Calculated properties

At the r2SCAN+rVV10 level, ZrVS3Se [Pm] (-0.75% uniaxial strain parallel to [010]) shows a magnetic moment of 0.17 μ_B/atom. At the rMS-RPBEl level, Mn4Ga2GeC [P-3m1] shows a magnetic moment of 1.41 μ_B/atom. According to DFT-r2SCAN, La2CoPt3Ge4 [P-4m2] (spins alternating (001) planes) has a magnetic moment of 0.00 μ_B/atom. According to LDA (VWN), NiPt3 [Pm-3m] (on the lattice of NiCd3) (remark: doubtful) has a magnetic moment of 0.38 μ_B/atom. At the PBEsol+SOC level, Nb2Co [P-3m1] shows a magnetic moment of 0.36 μ_B/atom. According to MGGAC, Ta2Cr2AlC3 [P63/mmc] (+1% biaxial strain in the (0001) plane, other dimensions held) has a magnetic moment of 0.40 μ_B/atom. At the DFT-r2SCAN level, RuPtPdCu [F-43m] shows a magnetic moment of 0.77 μ_B/atom. At the DFT (LDA) level, La2Ni3MnPb4 [P-4m2] (remark: not the ground state) shows a magnetic moment of 0.35 μ_B/atom. According to DFT-PBEsol, PuGaSn [P6/mmm] has a magnetic moment of 1.86 μ_B/atom. At the TASK level, PrAlH6 [R-3m] shows a magnetic moment of 0.25 μ_B/atom. According to HSE12s, HfZrVSe6 [R3] has a magnetic moment of 0.19 μ_B/atom. At the MS0 level, OsS2Br12 [C2/m] shows a magnetic moment of 0.13 μ_B/atom. At the TM level, PuCd3 [Pm-3m] (remark: not the ground state) shows a magnetic moment of 0.00 μ_B/atom. According to rSCAN, HfCrRuAl [F-43m] has a magnetic moment of 0.75 μ_B/atom. According to DFT-HSE06, K2MnF5 (potassium pentafluoromanganate(III)) [P4/mmm] (remark: not the ground state) has a magnetic moment of 0.50 μ_B/atom. According to DFT-r2SCAN, BiIn2FeO6 [R3] (remark: not the ground state) has a magnetic moment of 0.50 μ_B/atom. At the DFT-PBEsol level, TiNbCo4 [R3m] shows a magnetic moment of 0.15 μ_B/atom. At the vdW-DF-cx level, W2Re2S3Te5 [P3m1] shows a magnetic moment of 0.02 μ_B/atom. Experiment gives NbCo2Al (L2_1, Fm-3m) a saturation moment per atom of 0.338 μB. At the DFT-PBEsol level, Heusler NbCo2Al (parallel spin alignment) shows a magnetic moment of 0.50 μ_B/atom. At the DFT-PBEsol level, Co5Al4 [I4/mmm] (-1.5% equibiaxial strain in (001)) shows a magnetic moment of 0.27 μ_B/atom. At the PBEsol+SOC level, UIn3 [Pm-3m] shows a magnetic moment of 0.00 μ_B/atom. Measurements on unstrained Ni (fcc, Fm-3m) find a saturation moment per atom of 0.61 μB (298 K). At the DFT-r2SCAN level, hcp nickel [P6_3/mmc] (-3% biaxial strain in (10-10), no Poisson relaxation) shows a magnetic moment of 0.71 μ_B/atom. At the DFT-PBEsol level, Co2Ni3 [I4/mmm] (remark: doubtful) shows a magnetic moment of 1.03 μ_B/atom. According to LDA (VWN), HfCo2P2 [I4/mmm] has a magnetic moment of 0.12 μ_B/atom. At the DFT-r2SCAN level, Fe5RuPd4 [Cmmm] shows a magnetic moment of 1.72 μ_B/atom. At the DFT-HSE06 level, MnCoPd2Ni2 [P2/m] (+1.5% uniaxial strain parallel to [010]) shows a magnetic moment of 1.52 μ_B/atom. At the DFT-HSE06 level, pyrochlore gadolinium stannate (+3.6% shear, axes [110] and [001]) shows a magnetic moment of 1.27 μ_B/atom. At the DFT-r2SCAN level, PdRu5Ge3 [Amm2] (on the lattice of PdPt5Ge3) shows a magnetic moment of 0.31 μ_B/atom. According to DFT (LDA), Sc4IrCo [P4/mmm] has a magnetic moment of 0.06 μ_B/atom. According to HSEsol, FeCo4Pt6Cu [Pmm2] has a magnetic moment of 1.17 μ_B/atom. At the BEEF-vdW level, Pd3CoPtNi5 [Pm] (+3% biaxial strain in the (001) plane, other dimensions held) shows a magnetic moment of 0.67 μ_B/atom. At the DFT-HSE06 level, Nb4W2CoAg [R-3m] shows a magnetic moment of 0.19 μ_B/atom.